Simulation summary

| Crystal | System | Theory | Remark | Stable charge with the Fermi level at the VBM of amorphous Si3N4 [e] | Stable charge with the Fermi level at the CBM of amorphous Si3N4 [e] |
|---|---|---|---|---|---|
| N vacancy in the near-interface region of a SiO₂/Si₃N₄ heterostructure | 0.7 Å into the amorphous Si3N4 from interface 1 | TASK | one site in one model; shallow levels aren't counted; the defect moves or rebonds away from this site | 1 | -1 |